Computed values

When RhCu4Zn5 (space group P4/mmm) is calculated with HSE (remark: doubtful: it includes the strain energy of another functional's geometry), the enthalpy of formation is -0.21 eV per atom.